Simulation summary

| crystal | symmetry | theory | ΔH$_{f}$ [eV atom⁻¹] |
|---|---|---|---|
| Hf$_{2}$Ni$_{3}$Si$_{4}$ | #64 | r²SCAN | -0.76 |